First-principles data

N dangling bond back-bonded to two Si with H added, near the interface of Si$_3$N$_4$ with the polar faces of GaN, interface 1 between GaN (Ga face, (0001)) and amorphous Si$_3$N$_4$, 2.7 Å into the Si$_3$N$_4$ by r2SCAN (remark: one site in one model; a lower structure may be missing; not checked against measurements) => binding energy (positive if bound) relative to interstitial H 1.8 Å into the amorphous Si3N4 (Fermi level at mid-gap of GaN) 0.30 eV, binding energy (positive if bound) relative to interstitial H 1.8 Å into the amorphous Si3N4 (Fermi level at the CBM of GaN) 0.30 eV